First-principles data

| formula | system | functional | remark | result |
|---|---|---|---|---|
| a 5-layer stack of BN in Ab Bc Ca Ac Cb stacking | sites lettered from the bottom, anions in capitals | optB86b-vdW | not checked against measurements | change in average atomic-site electrostatic potential from layer 1 to layer 2 (numbered from the bottom up) 163.1 mV; change in average atomic-site electrostatic potential from layer 2 to layer 3 (numbered from the bottom up) 145.2 mV; change in average atomic-site electrostatic potential from layer 3 to layer 4 (numbered from the bottom up) 5.8 mV; change in average atomic-site electrostatic potential from layer 4 to layer 5 (numbered from the bottom up) 114.6 mV |
| stack of 7 WSe2 monolayers arranged as AbA BcB CaC AbA BcB CaC AbA | bottom-up stacking notation, uppercase anions | rev-vdW-DF2 with spin-orbit coupling | not checked against measurements | change in average atomic-site electrostatic potential from layer 1 to layer 2 (numbered from the bottom up) -42.7 mV; change in average atomic-site electrostatic potential from layer 2 to layer 3 (numbered from the bottom up) -53.4 mV; change in average atomic-site electrostatic potential from layer 3 to layer 4 (numbered from the bottom up) -53.6 mV; change in average atomic-site electrostatic potential from layer 4 to layer 5 (numbered from the bottom up) -53.7 mV; change in average atomic-site electrostatic potential from layer 5 to layer 6 (numbered from the bottom up) -53.7 mV; change in average atomic-site electrostatic potential from layer 6 to layer 7 (numbered from the bottom up) -61.9 mV |
| 5-layer stack of MoS2 in AbA BcB CaC BcB CaC stacking | bottom-up stacking notation, uppercase anions | optB86b-vdW | not checked against measurements | change in average atomic-site electrostatic potential from layer 1 to layer 2 (numbered from the bottom up) -50.5 mV; change in average atomic-site electrostatic potential from layer 2 to layer 3 (numbered from the bottom up) -58.1 mV; change in average atomic-site electrostatic potential from layer 3 to layer 4 (numbered from the bottom up) 56.8 mV; change in average atomic-site electrostatic potential from layer 4 to layer 5 (numbered from the bottom up) -65.8 mV |
| 4-layer WS2 with AbA BaB AbA BaB stacking | bottom-up stacking notation, uppercase anions | LDA | not checked against measurements | change in average atomic-site electrostatic potential from layer 1 to layer 2 (numbered from the bottom up) 11.8 mV; change in average atomic-site electrostatic potential from layer 2 to layer 3 (numbered from the bottom up) 0.0 mV; change in average atomic-site electrostatic potential from layer 3 to layer 4 (numbered from the bottom up) -11.8 mV |